First-principles data

CdCr2P4O14 (space group P-1)
functional: r²SCAN+U
avg. Bader charge (Cd): 1.46 e
avg. Bader charge (Cr): 2.01 e
avg. Bader charge (P): 3.90 e
avg. Bader charge (O): -1.50 e

Bi2Au (space group P-3m1)
functional: r²SCAN+rVV10
electronic density of states N(EF) with SO coupling: 0.42 per eV per atom